DFT-r2SCAN run on ordered crystalline GaInO4Zn (P2/m), Co interstitial migration, charge state +2, unpaired electrons: 3 finished: migration energy along [0 1 0] = 0.30 eV, upper-bound estimate of the (0 0 1) in-plane migration energy barrier = 0.70 eV
HSE06 on a learned potential's paths run on ordered Ga0.125Al0.875N (Cm), N vacancy migration, ion charge: -3, path: the easiest finished: activation barrier for hopping = 2.99 eV
RPA+ on HSE06's orbitals run on hexagonal BN, Ag interstitial migration, charge state +1 (remark: In this method r2SCAN's two structures are level within 0.03 eV, so they probably aren't its own minimum and saddle, and its own barrier may be higher; this method missed its lab check) finished: Em in the (0 0 1) plane = 0.02 eV
DFT-HSE06 run on zircon-type HfO4Si, Fe interstitial migration, charge state +3, unpaired electrons: 5 (remark: this method missed its lab check) finished: migration energy along the [0 0 1] direction = 0.40 eV
RPA+ on HSE06's orbitals run on GaSb, Zn migration by the interstitial mechanism, zinc-blende, charge 0 (remark: At the lowest form or the saddle a carrier is only weakly bound, and spreads over much of the supercell; HSE06's own value at that k-point differs by 0.36 eV from that with the cell's usual sampling, so the defect's levels disperse or its state differs; The program warned of gap_may_close) finished: Em (3D) = 1.52 eV
RPA+ on HSE06's orbitals run on zinc blende SZn, Mo interstitial migration, charge state 0 (remark: At the highest saddle the closed shell isn't the lowest electronic state; If the spin changes on the way, to 4 unpaired electrons, the barrier in r2SCAN could be as low as 0.73 eV; If the spin changes on the way, to 4 unpaired electrons, the barrier in HSE06 could be as low as 0.77 eV; If the spin changes on the way, to 2 unpaired electrons, the barrier in r2SCAN in the smaller cell could be as low as 1.20 eV; this method missed its lab check) finished: Em (3D) = 1.99 eV
DFT-r2SCAN run on monoclinic HfO2 (P21/c), Ti interstitial migration, charge state +2 (remark: If the spin changes on the way, to 2 unpaired electrons, the barrier in r2SCAN could be as low as 2.66 eV; If the spin changes on the way, to 2 unpaired electrons, the barrier in HSE06 could be as low as 2.61 eV) finished: migration energy along [1 0 1] = 2.81 eV, upper bound on the 3D migration barrier = 3.05 eV
DFT-r2SCAN run on Si3N4, Be migration by the interstitial mechanism, β-phase, charge +2 (remark: this method missed its lab check) finished: migration energy along the [0 0 1] direction = 0.32 eV
RPA+ on HSE06's orbitals run on InP, Au interstitial migration, charge state +1 finished: Em (3D) = 0.58 eV
DFT-r2SCAN run on Ag, Va(Ag)-mediated Au(Ag) diffusion finished: Em (3D) = 0.72 eV, maximum E_saddle among steps that move the dopant = 0.72 eV, Arrhenius activation energy for diffusion = 1.56 eV, vacancy formation energy E_f = 0.86 eV, vacancy–solute binding energy (positive values indicate attraction) = 0.02 eV; vs measured: Ag (fcc, Fm-3m): activation energy of diffusion = 2 eV (for Au)
DFT-HSE06 run on rutile O2Ti (P42/mnm), Va(O)-mediated N(O) diffusion, charge state +1 (remark: The test that the top is a first-order saddle didn't settle) finished: Em (3D) = 1.43 eV, maximum E_saddle among steps that move the dopant = 1.38 eV
DFT-HSE06 run on SeZn, As interstitial migration, charge state +1 (remark: this method missed its lab check) finished: Em (3D) = 0.71 eV
CCSD(T) embedded in RPA+ run on Si, Mn interstitial migration, charge state +1, unpaired electrons: 4 finished: Em (3D) = 0.73 eV
DFT-r2SCAN run on OZn, Va(Zn)-mediated Mg(Zn) diffusion, charge state -2 finished: Em in the (0 0 1) plane = 1.00 eV, maximum E_saddle among steps that move the dopant = 0.91 eV, upper bound on the 3D migration barrier = 1.27 eV
DFT-HSE06 run on α-quartz GeO2 (P3121), Va(O)-mediated Cl(O) diffusion, charge state +3 (remark: The guest and the vacancy have formal charges of one sign, so they may repel, and be kept together only by the definition) finished: migration energy along [0 0 1] = 2.70 eV, maximum E_saddle among steps that move the dopant = 1.44 eV
r2SCAN on a learned potential's paths run on FeB-type BMn, B vacancy migration, path: the easiest finished: activation barrier for hopping = 1.13 eV
RPA+ on HSE06's orbitals run on corundum Al2O3, Va(Al)-mediated Y(Al) diffusion, charge state -3 (remark: this method missed its lab check) finished: Em (3D) = 2.53 eV
RPA+ on r2SCAN's orbitals run on 3C-CSi, Au interstitial migration, charge state +1 (remark: this method missed its lab check) finished: Em (3D) = 1.69 eV
DFT-r2SCAN run on Ni, Va(Ni)-mediated Mg(Ni) diffusion finished: Em (3D) = 1.31 eV, maximum E_saddle among steps that move the dopant = 0.45 eV, Arrhenius activation energy for diffusion = 2.66 eV, vacancy formation energy E_f = 1.52 eV, vacancy–solute binding energy (positive values indicate attraction) = 0.17 eV; vs measured: Ni (Fm-3m): activation energy of diffusion = 56 kcal/mol, or 2.43 eV (for Mg, below 1 at% Mg)
DFT-r2SCAN run on monoclinic O2Zr, La interstitial migration, charge state +3 (remark: this method missed its lab check) finished: migration energy along the [1 -1 0] direction = 1.94 eV
r2SCAN on a learned potential's paths run on Ti4GeSi3 (P21/m), Si migration by the vacancy mechanism, path: the easiest finished: activation barrier for hopping = 1.17 eV
DFT-HSE06 run on β-Ga2O3 (C2/m), Va(O)-mediated Cl(O) diffusion, charge state +3 (remark: The guest and the vacancy have formal charges of one sign, so they may repel, and be kept together only by the definition) finished: migration energy along [0 1 0] = 1.93 eV, maximum E_saddle among steps that move the dopant = 1.33 eV
DFT-HSE06 run on bixbyite O3Y2, Va(O)-mediated N(O) diffusion, charge state +1 (remark: this method missed its lab check) finished: Em (3D) = 1.39 eV
RPA+ on r2SCAN's orbitals run on CdTe, N interstitial migration, charge state 0, unpaired electrons: 1 (remark: The search reached its limit of time before it had tried every likely hop, so a lower path is likelier than usual; this method missed its lab check) finished: Em (3D) = 0.92 eV
RPA+ on r2SCAN's orbitals run on In2O3, P migration by the interstitial mechanism, bixbyite, charge +5 (remark: r2SCAN's barrier changed by -0.57 eV from the smaller supercell to the larger, so it may not be converged in the cell's size; this method missed its lab check) finished: Em (3D) = 1.97 eV
r2SCAN on a learned potential's paths run on tetragonal Si2Y, Si vacancy migration, path: the easiest finished: activation barrier for hopping = 0.10 eV
r2SCAN on a learned potential's paths run on ilmenite-type O3TiZn, Zn interstitial migration, ion charge: 2, path: the easiest finished: activation barrier for hopping = 1.23 eV
r2SCAN on a learned potential's paths run on Y3ScO6 (Ia-3), O migration by the vacancy mechanism, charge: -2, path: the easiest finished: activation barrier for hopping = 1.02 eV
DFT-r2SCAN run on GaP, Co interstitial migration, charge state +1, unpaired electrons: 2 finished: Em (3D) = 0.59 eV
DFT-r2SCAN run on bulk 2H-Se2W, Mn interstitial migration, charge state +2, unpaired electrons: 5 (remark: this method missed its lab check) finished: Em in the (0 0 1) plane = 0.80 eV
DFT-HSE06 run on rhombohedral FOY, Li interstitial migration, charge state +1 (remark: The lowest form's or the saddle's largest moves, in the smaller cell and then in HSE06, add up to over 0.8 Å, so HSE06's value is less sure; this method missed its lab check) finished: Em in the (0 0 1) plane = 1.92 eV
DFT-HSE06 run on InGaAs2, Cu migration by the interstitial mechanism, ordered zinc-blende, charge +1 (remark: The lowest form's or the saddle's largest moves, in the smaller cell and then in HSE06, add up to over 0.8 Å, so HSE06's value is less sure) finished: Em in the (0 0 1) plane = 0.32 eV